{"compound": "monoclinic yttrium niobium oxide (Y5Nb2O12)", "space_group": "C2/m", "method": "DFT (r2SCAN)", "ratio of bulk modulus to shear modulus": 2.22, "P-wave velocity VP [km/s]": 6.95, "shear-wave speed cs [km/s]": 3.68, "average elastic wave velocity vm [km/s]": 4.12, "Debye temperature (ΘD) [K]": 516, "minimum lattice contribution to the thermal conductivity [W/(m·K)]": 1.4}